{"compound": "Sc3RhAl3Si2", "space_group": "P-62m", "system": "tin substitutional on aluminum (Sn_{Al}), 1 in every 9 substituted", "method": "MACE-MPA-0 (machine-learned potential)", "substitution energy [eV]": 0.9}
{"compound": "Ca3Zn8In3", "space_group": "C2/m", "system": "Ga substituting for In (8-fold site), 1 in 6", "method": "DFT (r2SCAN)", "substitution energy [eV]": 0.0}
{"compound": "In2Ga4P3As3", "space_group": "P1", "system": "tin substitutional on indium (Sn_{In}) (next to 2 As and 2 P), 1 in every 4 substituted", "method": "DFT-LDA", "remark": "doubtful: it includes the strain energy of another functional's geometry", "substitution energy [eV]": 0.9}
{"compound": "Sc3ZrO6", "space_group": "P21/m", "system": "As substituting for O (site 2 of 6), 1 in 24", "method": "MACE-MPA-0 (machine-learned potential)", "substitution energy [eV]": 7.5}